DFT results

| compound | space group | method | remark | result |
|---|---|---|---|---|
| orthorhombic SrCaRu$_{4}$As$_{4}$ | #65 | DFT-r2SCAN | - | volume 18.9 Å³ per atom |
| CuAuCrO5 | Pna21 | r2SCAN+U | the magnetic order is undecided | largest atom-resolved magnetic moment 0.86 μB; saturation magnetisation μ_0M_s 0.05 T; energy of the lowest non-ferromagnetic order relative to the ferromagnetic state -6 meV per magnetic atom |
| hexagonal Co$_{2}$In$_{2}$Si$_{3}$ | #194 | DFT-r2SCAN | - | density 6.77 g/cc; energy relative to competing phases 574 meV atom⁻¹; cohesive energy 3.77 eV/atom; DOS at the Fermi level 0.41 per eV per atom |
| trigonal BaSnGe | #164 | DFT-r2SCAN | - | volume 31.9 Å³ per atom |
| triclinic BiMoO$_{3}$ | #1 | r2SCAN+rVV10 | the magnetic order is undecided | largest atom-resolved magnetic moment 0.26 μB; saturation magnetisation μ_0M_s 0.02 T; spin polarization ratio at the Fermi energy (absolute value) 12 %; energy of the lowest non-ferromagnetic order relative to the ferromagnetic state -4 meV per magnetic atom |
| FeGa3O6 | P-6m2 | r2SCAN+rVV10 | - | volume 10.2 Å³ per atom |
| trigonal Ca$_{2}$CuZnSn$_{2}$ | #156 | DFT-r2SCAN | - | volume 23.1 Å³ per atom |
| AlHTe | P21/c | r2SCAN+rVV10 | - | ΔE$_{f}$ -0.32 eV/atom |